Simulation summary

SiCaON glass (22.5 at.% Si, 21.6 at.% Ca, 34.1 at.% O and 21.8 at.% N); r²SCAN+rVV10 (remark: a learned potential made the glass); harmonic cV at 500 K: 0.889 J g⁻¹ K⁻¹; harmonic cV at 600 K: 0.933 J g⁻¹ K⁻¹
W-Y-N glass (15 at.% Y and 13 at.% N, balance W); r²SCAN (remark: a learned potential made the glass; the alloy has partly unmixed); harmonic cV at 100 K: 0.108 J g⁻¹ K⁻¹; harmonic cV at 150 K: 0.132 J g⁻¹ K⁻¹; harmonic cV at 200 K: 0.144 J g⁻¹ K⁻¹; harmonic cV at 250 K: 0.151 J g⁻¹ K⁻¹; harmonic cV at 300 K: 0.156 J g⁻¹ K⁻¹; harmonic cV at 400 K: 0.161 J g⁻¹ K⁻¹
amorphous Sb43Ge26Te31; r²SCAN+rVV10 (remark: a learned potential made the glass); harmonic cV at 500 K: 0.223 J g⁻¹ K⁻¹; harmonic cV at 600 K: 0.223 J g⁻¹ K⁻¹
amorphous Zr73La21Ti6 oxide; r²SCAN+rVV10 (remark: a learned potential made the glass); harmonic cV at 100 K: 0.176 J g⁻¹ K⁻¹; harmonic cV at 150 K: 0.271 J g⁻¹ K⁻¹; harmonic cV at 200 K: 0.344 J g⁻¹ K⁻¹; harmonic cV at 250 K: 0.396 J g⁻¹ K⁻¹; harmonic cV at 300 K: 0.433 J g⁻¹ K⁻¹; harmonic cV at 400 K: 0.479 J g⁻¹ K⁻¹